DFT results

[HSE06 ΔSCF on r2SCAN+rVV10 geometries] clean m-HfO2(-111), F atom (bonded to 2 Hf of the surface; F-surface Hf 2.11 to 2.14 Å) of the adsorbed product of the step WF5* → WF4* + F* (earlier: WF6 dissociates at its bond to F), surface coverage 0.76 nm⁻² (remark: not checked against measurements; the product may have lower forms): core-level F 1s binding-energy shift (relative to F bonded to W in gaseous WF6) = -3.07 eV